Compound, Case, Method, Remark, Net Ir growth per cycle (100 °C) [atoms/nm²]
thermal Ir ALD recipe on Ir(111) with IrCl3 dosed first and AlH3(N(CH3)3) second, "doses: 10 Pa for 2 s then 100 Pa for 10 s, with 5 s purges", a mean-field microkinetic model on r2SCAN+rVV10//rev-vdW-DF2 (worse than guessing on published processes), "this model missed its lab check; some by-products' volatility is assumed; no growth of Ir, with solid IrAl favoured; that may be false, as this functional puts deposition too far uphill; not yet steady", 0.00